When hexagonal ZrPdSi in P-62m, no. 189 is calculated with PBEsol, the compression modulus is 175 GPa. When tetragonal Sc2VAsO8 in I-4m2, no. 119 is calculated with r2SCAN, the compression modulus is 163 GPa. We ran PET-OMat-S (machine-learned potential) on tetragonal ordered CaRu2BSn0.5Si1.5 in I4mm, no. 107 and found that its compression modulus is 133 GPa. When tetragonal Cs2ZnSnTe4 in I-42m, no. 121 is calculated with HSE06, the compression modulus is 15 GPa. When MgSc6Ir5 in Immm is calculated with SevenNet-0 (machine-learned potential), the compression modulus is 138 GPa. We ran PET-OMAD-S (machine-learned potential) on triclinic Ti4CN2 in P1, no. 1 and found that its compression modulus is 213 GPa. When orthorhombic Pd5Sn in Cmme, no. 67 is calculated with PET-OMat-S (machine-learned potential), the compression modulus is 152 GPa. We ran PBEsol on rhombohedral PdGaO2 in R-3m, no. 166 and found that its compression modulus is 187 GPa. When tetragonal CaLaCo4As4 in P4/mmm, no. 123 is calculated with PET-OMat-S (machine-learned potential), the compression modulus is 86 GPa. We ran PBEsol on hexagonal Ca2Au3Bi in P6/mmm, no. 191 and found that its compression modulus is 51 GPa. We ran PBEsol on orthorhombic Cr4N in Fdd2, no. 43 and found that its compression modulus is 289 GPa. When rhombohedral Lu6IrO12 in R-3, no. 148 is calculated with r2SCAN, the compression modulus is 165 GPa. When MgHf4N5 in I4/m is calculated with PBEsol, the compression modulus is 258 GPa. We ran EAM (force field) on monoclinic Ta5Mo3 in C2/m, no. 12 and found that its compression modulus is 213 GPa. We ran PET-OMat-S (machine-learned potential) on monoclinic ordered Ta2.75Nb0.25Se12I in P2, no. 3 and found that its compression modulus is 14 GPa. We ran PET-OMat-S (machine-learned potential) on monoclinic Ge2SbTe4 in C2/m, no. 12 and found that its compression modulus is 28 GPa. We ran EAM (force field) on Fe3Co8NiPd in Cm and found that its compression modulus is 161 GPa. We ran rVV10 on monoclinic NbFe2Te3 in P21/m, no. 11 and found that its compression modulus is 36 GPa. We ran SevenNet-0 (machine-learned potential) on tetragonal Rh2AgZn3 in P4/mmm, no. 123 and found that its compression modulus is 112 GPa. We ran MACE-MPA-0 (machine-learned potential) on tetragonal Sc4ZrPd5 in P4/mmm, no. 123 and found that its compression modulus is 104 GPa. We ran PBEsol on tetragonal ordered Hf0.75Zr0.25WAg in I4mm, no. 107 and found that its compression modulus is 175 GPa. When tetragonal VGeO4 in I41md, no. 109 is calculated with PET-OMat-S (machine-learned potential), the compression modulus is 219 GPa. When orthorhombic Cs2PdTe2 in Pbam, no. 55 is calculated with PBEsol, the compression modulus is 23 GPa. We ran MACE-MPA-0 (machine-learned potential) on wolframite-type GaTaO4 and found that its compression modulus is 185 GPa.